DFT results

With rSCAN, we obtain for an isolated sheet of SeTeW [P-3m1] (2L) an electron affinity (EA) of 3.3 eV.
Calculations on an isolated sheet of GeS with HSE06 hybrid DFT yield an electron affinity (EA) of 3.1 eV.